Computed values

According to DFT (r2SCAN), the Mg impurity in a Σ3 [1-10](112) symmetric tilt boundary of FCC Ir (areal solute density 1.38 atoms/nm²) (remark: this method missed its lab check) has a segregation energy from its most stable site in bulk Ir (negative if bound) (most stable site) of -0.09 eV.